DFT results

| Formula | Symmetry | Case | Method | Calculated E_gap [eV] | lab value |
|---|---|---|---|---|---|
| HfVMoGa4 | I-4m2 | - | HSE06 | 0.00 | - |
| Cd2Zn4S5Te | P3 | lattice parameters set to Mg2Zn4S5Te values | GW (G₀W₀@r2SCAN) | 2.97 | - |
| Cd3Zn2Se3Te2 | Cm | ε_[100] = -2.25%, uniaxial | GW (G₀W₀@PBEsol) | 1.19 | - |
| C6H12Se2 | P-1 | at 1 GPa | M08-HX | 5.08 | - |
| NbIrGa5 | P4/mmm | at 15 GPa | HSE12s | 0.00 | - |
| Be3HgSe4 | P-43m | - | HSE06 | 2.65 | - |
| SrAg2Te2 | P-3m1 | - | HISS | 2.11 | - |
| Ta3RhFe2Al3 | P-62m | - | HSE06 | 0.00 | - |
| Cs2Ba2STe2 | C2/m | lattice parameters set to Cs2Pb2STe2 values | CAM-B3LYP | 5.44 | - |
| CTe2 (carbon ditelluride) | P42/mnm | pressure: 0.5 GPa | HSE06+D3 | 1.25 | - |
| Sr2YO3 | P-3m1 | ordered, space group P3m1, 33% unlike pairs | HSE06 | 0.00 | - |
| Cd3HgZn4S8 | R3m | - | GGA-PBEsol | 0.70 | - |
| TeO2 (tellurium dioxide) | C2/c | shear strain of +3% between the [100] and [010] directions | HSE06+D3 | 3.85 | unstrained TeO2 (amorphous): optical gap = 3.79 eV (bulk glass) |
| C4H8N10O8 | P-1 | pressure: 1.5 GPa | rVV10 | 2.43 | - |
| Ag6Au2In | Immm | - | HSE06 | 0.00 | - |
| TiPSe | Immm | - | GGA-PBEsol | 0.00 | - |